In3AlO6 [R-3, no. 148] | full matrix elements in PBEsol, on HSE06's bands | μh from full matrix elements 3 cm²/(V s)
Ge2S3 [Pnma] | full matrix elements in PBEsol, on HSE06's bands | μh from full matrix elements 39 cm²/(V s)
BeSnP2 [I-42d, no. 122] | full matrix elements in PBEsol, on HSE06's bands | μh from full matrix elements 420 cm²/(V s)
MgCdSn2P4 [I-4, no. 82] | full matrix elements in PBEsol, on HSE06's bands | μh from full matrix elements 160 cm²/(V s)
Cs3Ag3As2 [R-3m] | full matrix elements in PBEsol, on HSE06's bands | μh from full matrix elements 5 cm²/(V s)
tetragonal TlInTe2 [I4/mcm] | full matrix elements in PBEsol, on HSE06's bands | μh from full matrix elements 82 cm²/(V s)
ZnBeTe2 [P-4m2, no. 115] | full matrix elements in PBEsol, on HSE06's bands | μh from full matrix elements 280 cm²/(V s)
BeCdSn2P4 [I-4, no. 82] | full matrix elements in PBEsol, on HSE06's bands | μh from full matrix elements 360 cm²/(V s)